DFT results

formula  space group  system  method  result
Ni2AuSn  P4/mmm  +2.4% biaxial strain in the (001) plane  GGA-PBE  lattice parameter a 4.234 Å; cell parameter along the c axis 3.364 Å; mass density 11.92 g/cm3; avg. NN distance rNN 2.704 Å; min. Au–1NN distance 2.704 Å; distance from gold to the furthest atom in its first coordination sphere 2.994 Å
Ti2SiGe  Pmmm  +3% biaxial strain in the (001) plane, other dimensions held  GGA-PBE  avg. NN distance rNN 2.716 Å; min. Ti–1NN distance 2.716 Å; distance from titanium to the furthest atom in its first coordination sphere 2.958 Å